Formula & Space group & System & Method & Result \\
\hline
Sc-Cd compound Sc$_3$Cd & P6$_3$/mmc & (0001) face, 7.8 Å slab & PBEsol & density of states within about 0.2 eV of the Fermi energy 2.047 states/eV per atom \\
chromium manganese telluride (CrMnTe$_2$) & P-3m1 & - & LDA & density of states within about 0.2 eV of the Fermi energy 0.609 states/eV per atom; average electron speed at the Fermi level 3.996 10⁵ m/s; spin polarization around the Fermi energy 12.01 %; maximum spin magnetic moment on a single atom 4.248 μB \\
rhenium nitride (Re$_2$N) & P6$_3$/mmc & (10-10) face, 5.0 Å slab & revPBE & density of states within about 0.2 eV of the Fermi energy 0.544 states/eV per atom \\
TiGeSi & P2/c & (001) surface, 6.5 Å film & r²SCAN & density of states within about 0.2 eV of the Fermi energy 0.681 states/eV per atom \\
Cu-Zn compound CuZn & R-3m & (11-20) face, 5.3 Å slab & PBE & density of states within about 0.2 eV of the Fermi energy 0.320 states/eV per atom \\
Y-Cd compound YCd$_2$ & P6/mmm & (11-20) face, 12.4 Å slab & WC & density of states within about 0.2 eV of the Fermi energy 0.978 states/eV per atom \\
Co-Ni-Cu compound CoNiCu & P3m1 & (11-20) face, 4.9 Å slab & PBEsol & density of states within about 0.2 eV of the Fermi energy 1.170 states/eV per atom; spin polarization around the Fermi energy -69.13 %; maximum spin magnetic moment on a single atom 1.847 μB \\
CrSi & P213 & - & PBE+rVV10L & density of states within about 0.2 eV of the Fermi energy 1.062 states/eV per atom \\
Ni2B & I4/mcm & (101) surface, 6.4 Å film & PBE & density of states within about 0.2 eV of the Fermi energy 0.651 states/eV per atom \\
Co-Cu compound CoCu$_2$ & I4/mmm & (001) face, 16.8 Å slab & PBE & density of states within about 0.2 eV of the Fermi energy 0.862 states/eV per atom; spin polarization around the Fermi energy -62.09 %; maximum spin magnetic moment on a single atom 1.668 μB \\
(101) CuAl2-type Zr$_2$Ni surface & - & 10.2 Å slab & PBE & density of states within about 0.2 eV of the Fermi energy 1.207 states/eV per atom \\
AgAu & P4/mmm & (101) surface, 9.4 Å film & PBE & density of states within about 0.2 eV of the Fermi energy 0.306 states/eV per atom \\